First-principles data

Formula; Space group; System; experiment; Method; Remark; E_vac − E_VBM [eV]
CrTaO₄ (chromium tantalate); No. 109; (110) surface, 7.0 Å slab; -; HSE06 hybrid DFT; -; 8.1
ilmenite (FeO₃Ti); -; (0001) surface, 9.2 Å slab; -; r2SCAN meta-GGA; -; 4.1
TiSiO₄ (titanium orthosilicate); No. 12; (100) surface, 13.3 Å slab; -; DFT (PBE); -; 5.8
Janus SSeSn; No. 156; freestanding sheet, 3 layers thick; -; DFT-LDA; doubtful; 6.4
α-cristobalite SiO2; P43212; (001) surface, 5.3 Å film; SiO2 (amorphous): ionisation energy 9.4 eV; DFT (PBEsol); -; 7.9
AlOCl (aluminum oxychloride); No. 59; freestanding sheet, 1-layer-thick film; -; optB86b-vdW; -; 7.9
(110)-oriented zinc blende indium phosphide surface; No. 216; 16.6 Å slab; ionisation energy 5.77 eV (single crystal, (110) face, 1x1 surface); DFT (PBE); -; 5.2
hexagonal LaCl3; P63/m; (0001) surface, 8.6 Å film; -; r2SCAN+D4; -; 7.4
GeSb₂Se₄; No. 160; freestanding sheet, 1-layer-thick film; -; rev-vdW-DF2; doubtful; 5.8
BiGeSbSe₂Te₂; -; freestanding sheet; -; HSE06@PBE; -; 5.7
(110)-oriented zinc blende cadmium telluride surface; No. 216; 9.4 Å slab; ionisation energy 5.78 eV ((110) face, photothreshold); HSE06 hybrid DFT; -; 5.8
In4TeSSe2; Cm; sheet, 2 layers; -; PBE+D4; doubtful; 5.9